DFT results

| compound | space group | method | remark | net magnetic moment μ [μ_B/atom] |
|---|---|---|---|---|
| LiBa4CaSi8B4O28 | Cm | PBE0 | the magnetic order is undecided | 0.02 |
| BaBi4O9 | Cmc21 | r²SCAN | - | 0.00 |
| VBe16Sn7Ge8As32 | P-4 | r²SCAN | - | 0.00 |
| K2MgSnTe4 | I-42m | r2SCAN+rVV10 | - | 0.00 |
| YSc3O6 | Ia-3 | r²SCAN | - | 0.00 |
| Ti3Ni4Si4 | Immm | r²SCAN | - | 0.00 |
| TiGeTe4 | P2/m | r2SCAN+rVV10 | - | 0.00 |
| La5Sn3 | P63/mcm | r2SCAN+rVV10 | - | 0.36 |
| LaCuSn | P63/mmc | LDA | - | 0.00 |
| HfMn3Pd12 | P4/mmm | r²SCAN | the magnetic order is undecided | 0.00 |
| InPO4 | Pnma | HSE | - | 0.00 |
| Ba11Sr4LuO16 | I4/mmm | r2SCAN0 | - | 0.00 |
| BaSrInNbO6 | F-43m | HSE | - | 0.00 |
| RbCuHfTe3 | Cmcm | r2SCAN+rVV10 | - | 0.00 |
| Al2Te4O11 | P21/c | HSE | - | 0.00 |
| IrSbSe4 | P21/m | r2SCAN+rVV10 | - | 0.00 |
| Mg2InPN4 | Pmn21 | r²SCAN | - | 0.00 |
| GeSiSe3 | C2/m | vdW-DF3-opt2 | - | 0.00 |
| La2Ir | I4/m | r²SCAN | - | 0.00 |
| Ba3AlP3 | Cmce | r²SCAN | - | 0.00 |
| MnSnI4 | P2/c | r2SCAN+U+rVV10 | - | 0.00 |
| Y5Os2O12 | C2/m | r²SCAN | - | 0.00 |
| Zr4PtCu | I422 | GGA-PBEsol | - | 0.00 |
| Sc6SiS4 | C2/m | r²SCAN | - | 0.00 |